Simulation summary

Ga2AlPAs2 [Cm] by DFT (r2SCAN) -> hole eff. mass (directional harmonic avg.) 0.209 m₀
Hf2ZrSnS8 [P-42m], at 5 GPa by DFT (LDA) (remark: doubtful) -> hole eff. mass (directional harmonic avg.) 0.699 m₀
SrZrN2 [P4/nmm], at 20 GPa by revTPSS -> hole eff. mass (directional harmonic avg.) 0.435 m₀
Ga3AlIn2N6 [P31m], +1.5% uniaxial strain along [1-100] by PW91 -> hole eff. mass (directional harmonic avg.) 0.379 m₀